First-principles data

Au₂Ag₂SnBi(1 0 0) slab in No. 107, 4.1-Å-thick slab by r2SCAN meta-GGA → surface formation energy 0.68 J/m^2
Pd2As in Cc, neutral Pd-on-As antisite (8-fold site), 36-atom cell, As-rich by PET-OMAD-S (machine-learned potential) → defect formation enthalpy ΔH_f 1.95 eV
Ru₂Co₃, (001) thin film, ~13 Å thick ({110} of the parent cubic lattice), outermost Ru replaced by Ir by DFT (PBEsol) → mean density of states in a window of roughly ±0.2 eV centred on E_F 1.503 states/eV per atom, spin polarisation of the electronic states near the Fermi level -21.70 %, largest local magnetic moment (spin contribution) 1.566 μB
Ca4CoNi3O4 in Fmmm by MACE-MPA-0 (machine-learned potential) → polycrystalline shear wave velocity 3.068 km s⁻¹, θ_D^el 404.4 K
MoNiGe in Pnma by PET-OMat-S (machine-learned potential) → average volume per atom 13.6 Å³ per atom
ScInSe₂(112̄0) slab in No. 166, 9.6-Å-thick slab by TASK → E_vac − E_CBM 3.02 eV
Li₂RaGeSe₄(1 0 0) slab in No. 121, 7.0-Å-thick slab by N12-SX → IP 6.20 eV
TiNiAl2 in P3m1 by r2SCAN meta-GGA → lattice parameter a 2.799 angstrom, c 8.488 angstrom
Fe2Co2Ni5Au3 in Cm by MACE-MPA-0 (machine-learned potential) → polycrystalline shear wave velocity 2.361 km s⁻¹, θ_D^el 335.2 K
ZnAl₄As₄Se(112̄0) slab in No. 160, 4.0-Å-thick slab by r2SCAN meta-GGA → computed minimum direct band gap 2.378 eV
RaAg₂SnSe₄(0 0 1) slab in No. 23, 8.5-Å-thick slab by r2SCAN meta-GGA → E_vac − E_CBM 3.86 eV
Hf₂SnSiO₈ in No. 44 by SevenNet-l3i5 (machine-learned potential) → Hill shear modulus 93.10 GPa, Young's modulus E in the Hill approximation 242.2 GPa, maximum zone-centre vibrational frequency of the computational cell 808.2 cm⁻¹, ΔH_mix relative to Sn₃SiO₈ (Immm) and Hf₃SiO₈ (Immm) 17.23 meV/atom, Poisson's ratio (Hill) 0.300, longitudinal sound velocity v_l (polycrystalline) 6.548 km s⁻¹
In4PAs3 in Pmn21, (100) surface, 4.3 Å film by PBEsol+D3 (remark: doubtful: it includes the strain energy of another functional's geometry) → surface formation energy 0.62 J/m^2
CsRbTe in No. 129 by SevenNet-0 (machine-learned potential) → compression modulus 10 GPa
β-zinc molybdate, Ag_Zn, 1/4 substitution by TASK → net spin magnetization integrated over the cell 1.002 μB, largest local magnetic moment (spin contribution) 0.472 μB
CaRhSb2 in P4/nmm, (100) surface, 6.5 Å film by r2SCAN meta-GGA (remark: doubtful) → mean density of states in a window of roughly ±0.2 eV centred on E_F 0.718 states/eV per atom
BaCa₂Mg, (110) thin film, thickness: approx. 12 Å, indexing: ordered cell by HSEsol → mean density of states in a window of roughly ±0.2 eV centred on E_F 1.032 states/eV per atom
In₅Al₃P₃As₅ in No. 6, Te_As (site 5 of 5), 1/10 substitution by DFT (PBEsol) → computed largest spacing between adjacent energy levels near the Fermi level 0.643 eV, computed HOMO-LUMO gap 0.000 eV
MnPt₃O₈, V_O× (next to 3 Pt) in a sheet, supercell size: 36 atoms by r2SCAN meta-GGA (remark: not the ground state) → net spin magnetization integrated over the cell 9 μB, largest local magnetic moment (spin contribution) 2.762 μB
LaAg2Zn2 in I4/mmm, (100) surface, 8.5 Å film by DFT (PBEsol) → workfunction 3.64 eV
Sr₄SnO₆ in No. 167, Hᵢ×, supercell size: 44 atoms by r2SCAN meta-GGA → computed largest spacing between adjacent energy levels near the Fermi level 3.641 eV, computed HOMO-LUMO gap 0.000 eV
Sc₆BiO₁₂ in No. 148, Biᵢ×, supercell size: 38 atoms by r2SCAN meta-GGA → maximum change in position of a host atom 1.528 angstrom
scheelite-type CsTcO4 in I41/a, (001) surface, 13.9 Å film by r2SCAN meta-GGA → IP 7.65 eV
Ti5S4 in I4/m by MS1 (remark: doubtful: it includes the strain energy of another functional's geometry) → E_f -1.29 eV atom⁻¹